Computed values

crystal; space group; functional; result; experiment
Ca(OH)2·2H2O; Cm; r²SCAN+rVV10; net magnetic moment μ 0.00 μB/atom; -
Cs2GeCl6; Fm-3m; r²SCAN+rVV10; E_f -1.74 eV per atom; formation enthalpy -1451 kJ/mol (single crystal, 298 K)
ZrPd; Cmcm; r²SCAN; "modulus of rigidity 37 GPa; Young's modulus E 101 GPa"; -
TiVO4; I-4m2; r²SCAN; "maximum magnetic moment on an individual atom 0.82 μ_B; saturation magnetization 0.17 T; absolute value of the spin polarization at EF 100 %; energy advantage of parallel spin alignment over the best alternative arrangement 5 meV per magnetic atom"; -